{"formula": "*Al(CH3CH(CH2)CH3)3Cl → *Al(CH3CH(CH2)CH3)2Cl + *CH3CH(CH2)CH3 on Ni2Al3(10-11) (Al-terminated)", "xc": "rev-vdW-DF2", "remark": "an earlier saddle may be higher", "Al-C distance in the transition state (breaking bond) [Å]": 3.16, "magnitude of the transition state's imaginary frequency (rigid slab) [cm-1]": 46, "net Bader charge on the adsorbate in the transition state [e]": -1.03, "zero-point correction to the forward barrier [eV]": 0.01}
{"formula": "reaction Al(C2H5)2(EtCp)* → Al(C2H5)(EtCp)* + C2H5* on Al-terminated NiAl(100)", "xc": "rev-vdW-DF2", "Al-C distance in the transition state (breaking bond) [Å]": 3.56, "magnitude of the transition state's imaginary frequency (rigid slab) [cm-1]": 91, "zero-point correction to the forward barrier [eV]": -0.04}
{"formula": "the reaction Al(CH3)3* → Al(CH3)2* + CH3* on Al/Sc-terminated Al3Sc(111) precovered with 8.6 CH3 per nm²", "case": "1.16 nm² cell", "xc": "rev-vdW-DF2", "remark": "the barrier may be too high, as the path starts above the reactants' lowest state", "Al-C distance in the transition state (breaking bond) [Å]": 2.72, "magnitude of the transition state's imaginary frequency (rigid slab) [cm-1]": 206, "net Bader charge on the adsorbate in the transition state [e]": -0.61, "zero-point correction to the forward barrier [eV]": 0.00}
{"formula": "surface reaction Al(C2H5)3I* + ZrI3* → Al(C2H5)2I* + Zr(C2H5)I3* on Al-terminated D0_23-ZrAl3(110)", "xc": "rev-vdW-DF2", "remark": "a reactant or product has no intact minimum", "Al-C distance in the transition state (breaking bond) [Å]": 2.52, "C-Zr distance in the transition state (forming bond) [Å]": 3.43, "magnitude of the transition state's imaginary frequency (rigid slab) [cm-1]": 29, "net Bader charge on the adsorbate in the transition state [e]": -1.20, "zero-point correction to the forward barrier [eV]": 0.03}
{"formula": "reaction Al(CH3)3* → Al(CH3)2* + CH3* on Al-terminated RuAl(100) precovered with 3.1 (Cp) per nm²", "case": "1.61 nm² cell", "xc": "rev-vdW-DF2", "remark": "the barrier may be far too high, as the path may not begin at the reactant's lowest pose", "Al-C distance in the transition state (breaking bond) [Å]": 3.65, "magnitude of the transition state's imaginary frequency (rigid slab) [cm-1]": 84, "zero-point correction to the forward barrier [eV]": 0.04}